Computed values

Within PBEsol, CrMnAs2 [Pmc21] (remark: doubtful) is found to have a density of states N(E) averaged over approximately EF ± 0.2 eV of 0.538 states/eV per atom and a degree of spin polarisation around EF of -23.48 %.
Within PBE, Ta2Nb2WC5 [R-3m] (+2% biaxial strain in the (0001) plane, other dimensions held) (remark: doubtful: the k-mesh, or the interpolation on it, may be too coarse) is found to have a density of states N(E) averaged over approximately EF ± 0.2 eV of 0.387 states/eV per atom.
TaZrN₂ [P3m1] (under 3 GPa) was studied in PBE, where its density of states N(E) averaged over approximately EF ± 0.2 eV equals 0.715 states/eV per atom and its ⟨vF⟩ equals 2.899 10⁵ m/s.
Experimentally, Sn (I41/amd) has a shear modulus of 19 GPa (single crystal) and a Young's modulus of 55 GPa (298 K). bct Sn [I4/mmm] was studied in PBEsol, where its density of states N(E) averaged over approximately EF ± 0.2 eV equals 0.536 states/eV per atom, its ⟨vF⟩ equals 15.27 10⁵ m/s, its shear modulus (VRH average) equals 13.72 GPa, its Hill-averaged Young's modulus equals 38.03 GPa, its elastic constant C11 equals 62.12 GPa and its elastic constant C12 equals 47.48 GPa.
Within WC, ScNbSe₃ [R-3] (remark: doubtful) is found to have a density of states N(E) averaged over approximately EF ± 0.2 eV of 0.564 states/eV per atom.
CsBi₂ [Fd-3m] was studied in PBE+SOC (remark: doubtful), where its density of states N(E) averaged over approximately EF ± 0.2 eV equals 0.553 states/eV per atom.
RuSn₂ [I4/mcm] was studied in PBEsol, where its density of states N(E) averaged over approximately EF ± 0.2 eV equals 0.661 states/eV per atom.
VWN₂ [R-3m] (under 10 GPa) was studied in PBEsol (remark: doubtful), where its density of states N(E) averaged over approximately EF ± 0.2 eV equals 0.718 states/eV per atom and its ⟨vF⟩ equals 3.899 10⁵ m/s.